Simulation summary

TiTaC2 (P4/mmm) by r2SCAN meta-GGA -> elastic constant C13 123.5 GPa, elastic constant C33 673.5 GPa, elastic constant C44 211.6 GPa, polycrystalline Poisson's ratio ν (Hill average) 0.197, polycrystalline longitudinal elastic wave velocity vl 7.888 km/s, polycrystalline transverse sound velocity 4.845 km/s
PdLi2H4 (I4/mmm, #139) by DFT (PBEsol) -> elastic constant C13 8.21 GPa, elastic constant C33 69.16 GPa, elastic constant C44 5.00 GPa, polycrystalline Poisson's ratio ν (Hill average) 0.317
GaBP2 (R3m, #160) by vdW-DF-C09 -> elastic constant C13 48.71 GPa, elastic constant C33 270.2 GPa, elastic constant C44 69.72 GPa, polycrystalline Poisson's ratio ν (Hill average) 0.211, calculated Vickers hardness (empirical relation) 11.77 GPa, polycrystalline longitudinal elastic wave velocity vl 7.591 km/s
2H-WS2 (P63/mmc) by rev-vdW-DF2 -> elastic constant C13 12.09 GPa, elastic constant C33 59.37 GPa, elastic constant C44 17.82 GPa, polycrystalline Poisson's ratio ν (Hill average) 0.215